Computed values

Compound	System	Method	Mean distance between bonded hafnium and oxygen atoms [angstrom]	Mean distance between bonded hafnium and nitrogen atoms [angstrom]	Shortest H···H contact between neighboring molecules [angstrom]	min. intermol. C-H dist. [angstrom]	Shortest C···C contact between neighboring molecules [angstrom]
solid Hf(C8H16NO)4 (C8H16NO has SMILES CC(C)N=C([O-])C(C)(C)C)	molecular crystal, space group Cc, 2 formula units per primitive cell, hypothetical packing copied from the Zr analogue	rev-vdW-DF2	2.198	2.289	2.19	2.86	3.50